Zr3Fe(110) (space group P4/mmm, tetragonal), 4.5 Å slab by PET-OMat-S (machine-learned potential) → surface energy σ 1.24 J/m²
Rb2SrSnTe4(001) (space group I-42m, tetragonal), 19.9 Å slab by SCAN+rVV10 (remark: doubtful: it includes the strain energy of another functional's geometry) → surface energy σ 0.55 J/m²
KGdPdO3(100) (space group C2/m, monoclinic), 12.5 Å slab by r²SCAN (remark: doubtful: it includes the strain energy of another functional's geometry) → surface energy σ 0.74 J/m²
niobium gallium carbide(11-20) (space group R-3m, rhombohedral), 9.4 Å slab by GGA-PBEsol → surface energy σ 2.64 J/m²
Ca6GaAl(100) (space group I4/mmm, tetragonal), 13.1 Å slab by GGA-PBEsol → surface energy σ 0.61 J/m²
SrHOCl (space group P63mc), (11-20) surface, 10.3 Å film by SevenNet-0 (machine-learned potential) → surface energy σ 0.41 J/m²
CaPdZn2Ge(100) (space group Imm2, orthorhombic), 8.3 Å slab by PET-OMAD-S (machine-learned potential) → surface energy σ 1.01 J/m²
Zr2N2O (space group C2/m), (010) surface, 8.5 Å film by LDA (remark: doubtful: it includes the strain energy of another functional's geometry) → surface energy σ 1.48 J/m²
HfPdSi(10-10) (space group P-62m, hexagonal), 18.9 Å slab by HSE (remark: doubtful: it includes the strain energy of another functional's geometry) → surface energy σ 2.04 J/m²
Li3UO4(100) (space group I4/mmm, tetragonal), 6.7 Å slab by PBEsol+U → surface energy σ 0.74 J/m²
Pd6Sb2P(10-10) (space group P-62m, hexagonal), 6.0 Å slab by GGA-PBEsol → surface energy σ 0.95 J/m²
indium(III) telluride(10-11) (space group R-3c, rhombohedral), 6.1 Å slab by rMS-RPBEl (remark: doubtful: it includes the strain energy of another functional's geometry) → surface energy σ -0.01 J/m²
Au3Ag2(110) (space group I4/mmm, tetragonal), 8.1 Å slab by PET-OMat-S (machine-learned potential) → surface energy σ 0.84 J/m²
RuIr5(110) (space group P4/mmm, tetragonal), 5.7 Å slab by HSE (remark: doubtful: it includes the strain energy of another functional's geometry) → surface energy σ 3.48 J/m²
CaAg2GaS4(100) (space group I-42m, tetragonal), 13.6 Å slab by LDA (remark: doubtful: it includes the strain energy of another functional's geometry) → surface energy σ 0.57 J/m²
La2C2O (space group C2/c), (010) surface, 4.3 Å film by GGA-PBEsol → surface energy σ 0.87 J/m²